Computed values

r²SCAN predicts that CdZnF5 (space group C2/c) has a total magnetic moment per atom of 0.00 μB/atom.
r2SCAN+rVV10 gives In<sub>2</sub>Rb<sub>3</sub>Sb<sub>3</sub> (space group Cmcm) a mean atoms-in-molecules (AIM) charge on Rb of 0.73 e, a mean atoms-in-molecules (AIM) charge on In of 0.34 e and a mean atoms-in-molecules (AIM) charge on Sb of -0.96 e.